Computed values

When V_O near the a-HfO₂/a-Al₂O₃ interface (layer: amorphous HfO₂, distance from interface 2: 5.2 Å, bonded atoms: 4 Hf) is calculated with DFT-HSE06 (remark: one site in one model; the glass itself may hold the carrier; this method missed its lab check; includes rebonding), the vertical level above valence band of amorphous HfO2 (charge 0 to -1) is 5.70 eV, the relaxation energy after the vertical transition (charge 0 to -1) is 0.82 eV, the vertical level above valence band of amorphous HfO2 (charge -1 to 0) is 3.92 eV, the relaxation energy after the vertical transition (charge -1 to 0) is 0.96 eV and the mass-weighted displacement ΔQ between the charge states (0/-1) is 6.2 amu^½ Å.
When V_O near the a-HfO₂/a-SiO₂ interface (layer: amorphous HfO₂, distance from interface 1: 5.5 Å, bonded atoms: 3 Hf) is calculated with DFT-HSE06 (remark: one site in one model; a lower structure may be missing; this method missed its lab check), the vertical level above valence band of amorphous HfO2 (charge +2 to +1) is 4.91 eV, the relaxation energy after the vertical transition (charge +2 to +1) is 1.19 eV, the vertical level above valence band of amorphous HfO2 (charge +1 to +2) is 2.45 eV, the relaxation energy after the vertical transition (charge +1 to +2) is 1.27 eV and the mass-weighted displacement ΔQ between the charge states (+2/+1) is 6.0 amu^½ Å.